DFT results

r2SCAN on HSE06 geometries gives an oxygen divacancy in corundum (alumina) (charge +1, spin 1/2, about Ci symmetry, nucleus: Al with 5 O at 1.80 to 1.97 Å, 2.92 Å from the atom with the most spin, mean of 2 alike) a quadrupole coupling eQVzz/h of ²⁷Al of 4.75 MHz and a net spin on the atom (in its Voronoi cell) of 0.081 electrons. r2SCAN on r2SCAN+rVV10 geometries gives intact adsorbed Mo(CO)6 on Ir(111), with a quarter layer of O in fcc hollows (2×2) (coverage 0.98 per nm²) (remark: partly dissociated, with a bond stretched by over 18%; at best metastable, as a reacted form is lower; a bond of the surface opens) a work function with the adsorbate of 5.21 eV. transition-state theory on optB88-vdW//r2SCAN+rVV10 gives tetrakis(dimethylamido)zirconium adsorbed on a full inhibitor layer of butanethiol (bound by BuSH → C4H9S* + ½ H2; 6.1 per nm²) on clean Cu(111) (supercell area 1.48 nm², p_gas = 10 Pa) (remark: not checked against measurements; with estimated vibrations) a log10 of the equilibrium fractional coverage by the intact molecule, ignoring reactions (250 °C) of -9.3. rev-vdW-DF2//r2SCAN+rVV10 predicts that the reaction BH3 → BH2* + H* (dissociative adsorption) on clean Ru(0001) (1.01 nm² slab cell) (remark: r2SCAN+rVV10 missed its lab check on barriers) has an activation barrier (from the adsorbed state) of 0.31 eV, a transition-state energy (relative to the separated reactants) of -2.64 eV and a reverse barrier of 0.21 eV.